Computed values

Li$_{21}$Nb$_3$Rh$_2$Te$_4$ [P4/nmm], wavelength: 633, thickness: 10
functional: r2SCAN meta-GGA
minimum plasma energy over polarizations: 0.00 eV
principal plasma energy ratio ħω_p,mid/ħω_p,max: 1
reflectance R at λ = 633 nm: 50 %
−ε$_1$/ε$_2$ at 633 nm: 0.73
CIE L*: 64
color coordinate a*: 15